DFT results

HSE06 gives PtSe in Fm-3m a calculated energy gap of 0.00 eV. HSE06 predicts that the (11-20) surface of Pb2CdTe3 in P-3m1 (11.1 Å film) has a calculated energy gap of 1.29 eV. HSE06 gives TiWSiC3 in P3m1 a calculated energy gap of 0.00 eV. PBEsol+D3(BJ) gives a slab model of the (110) surface of BiCuCa (thickness ~9 Å, Sr replacing the outermost Ca atoms) a calculated energy gap of 0.00 eV. WC gives Sc3As2S in C2/m a calculated energy gap of 0.00 eV. r2SCAN predicts that the (110) surface of Ti5MnRh4 in P4/mmm (6.3 Å film) (remark: doubtful) has a calculated energy gap of 0.00 eV. HSE06 gives a (1 1 0) slab of wolfram in Pm-3n (11.6 Å slab) a calculated energy gap of 0.00 eV. Measurements on bulk W (β, Pm-3n) find a band gap of 0 eV (a metal, no gap). PBEsol predicts that a slab model of the (100) surface of Al3Ti2 (approx. thickness: 8 Å, orientation: {110} (parent cubic basis), substitution: Mg for outermost Al) has a calculated energy gap of 0.00 eV.